At the DFT (r2SCAN) level, brannerite-type copper metavanadate in C2/m, no. 12 (remark: without LO-TO splitting) shows a top optical phonon of 937 cm-1.
According to DFT (r2SCAN), YPd2F8 (yttrium palladium fluoride) in C2/m, no. 12 (remark: has imaginary modes; without LO-TO splitting) has a top optical phonon of 593 cm-1.
According to DFT (r2SCAN), YAlO2S in P4mm, no. 99 (remark: without LO-TO splitting) has a top optical phonon of 631 cm-1.
At the r2SCAN+rVV10 level, SrGaAlSe4 (strontium gallium aluminum selenide) in P4/nbm, no. 125 (remark: without LO-TO splitting) shows a top optical phonon of 405 cm-1.
At the DFT (r2SCAN) level, Sr3MgPtO6 (strontium magnesium platinum oxide) in R-3c, no. 167 (remark: without LO-TO splitting) shows a top optical phonon of 641 cm-1.
At the r2SCAN+rVV10 level, PbCPH6Cl3 in Pm, no. 6 (remark: without LO-TO splitting) shows a top optical phonon of 3145 cm-1.
According to r2SCAN+rVV10, Zn5In2Te8 in I-4m2 (remark: without LO-TO splitting) has a top optical phonon of 210 cm-1.
According to r2SCAN+rVV10, the Sr-Mg-Bi compound Sr2MgBi2 in Cmc21, no. 36 (remark: without LO-TO splitting) has a top optical phonon of 238 cm-1.